{"compound": "Al3NPAs", "space_group": "P3m1, No. 156", "system": "(0001) in-plane biaxial strain of -1.6%", "method": "CHGNet 0.3.0+D3(BJ) (machine-learned potential)", "remark": "doubtful: it relaxed to a cell whose proportions differ from the given one's by over 8%", "strain-induced change in total energy [meV per atom]": 1.251, "mean in-plane normal stress in the tension-positive convention [GPa]": -0.810}